Task: estimate the PBE result for a film, in (0001) orientation, of AlN (t ≈ 15 Å, outermost Al atoms replaced with In).
Answer: avg. NN distance r<sub>NN</sub> 1.934 angstrom, geometric thickness (center to center of the outermost atoms) 13.93 angstrom and minimum distance d<sub>min</sub> from a substitution site to any atom in the rest of the slab 1.982 angstrom

Task: estimate the PBEsol result for orthorhombic ScLa<sub>3</sub>(100) surface (space group Imm2, No. 44) (film 3.6 angstroms in thickness).
Answer: avg. NN distance r<sub>NN</sub> 3.444 angstrom, z<sub>max</sub> − z<sub>min</sub> of the slab's atomic positions 2.069 angstrom and minimum atomic pair distance r<sub>min</sub> 3.435 angstrom

Q: What does r²SCAN give for orthorhombic ordered Ge<sub>0.5</sub>Sn<sub>0.5</sub>O<sub>2</sub>(010) surface (space group Cmmm, No. 65) (film 6.6 angstroms in thickness)?
A: The avg. NN distance r<sub>NN</sub> is 1.919 angstrom, the z<sub>max</sub> − z<sub>min</sub> of the slab's atomic positions is 6.019 angstrom and the minimum atomic pair distance r<sub>min</sub> is 1.831 angstrom.

Task: estimate the PBE result for trigonal Mo<sub>2</sub>C(11-20) surface (space group P-3m1, No. 164) (film 7.7 angstroms in thickness).
Answer: avg. NN distance r<sub>NN</sub> 2.069 angstrom, z<sub>max</sub> − z<sub>min</sub> of the slab's atomic positions 6.241 angstrom and minimum atomic pair distance r<sub>min</sub> 2.030 angstrom

Task: estimate the PBEsol result for the (010) surface of Ge2NPO (space group Cc) (6.2 Å film).
Answer: avg. NN distance r<sub>NN</sub> 1.913 angstrom, z<sub>max</sub> − z<sub>min</sub> of the slab's atomic positions 4.796 angstrom and minimum atomic pair distance r<sub>min</sub> 1.796 angstrom

Q: What does PBE+D3(BJ) give for a free-standing 2D crystal of monoclinic ordered HfSe<sub>1.5</sub>S<sub>0.5</sub> (space group Cm, No. 8) (3 layers thick)?
A: The avg. NN distance r<sub>NN</sub> is 2.605 angstrom, the geometric thickness (center to center of the outermost atoms) is 15.31 angstrom and the average spacing between neighboring layers is 6.040 angstrom.

Q: What does PBE give for a (110) film of Nb (about 9 Å thick, with Mo for the outermost Nb)?
A: The avg. NN distance r<sub>NN</sub> is 2.649 angstrom, the geometric thickness (center to center of the outermost atoms) is 6.551 angstrom and the minimum distance d<sub>min</sub> from a substitution site to any atom in the rest of the slab is 2.649 angstrom.

Q: What does r²SCAN give for the (11-20) surface of In3Ga2P2As3 (space group R3m) (8.2 Å film)?
A: The avg. NN distance r<sub>NN</sub> is 2.467 angstrom, the z<sub>max</sub> − z<sub>min</sub> of the slab's atomic positions is 7.055 angstrom and the minimum atomic pair distance r<sub>min</sub> is 2.356 angstrom.